{"compound": "Sr2Bi2W3SiO16", "space_group": "P-4", "method": "r²SCAN+rVV10", "total magnetic moment per atom [μ_B/atom]": 0.0}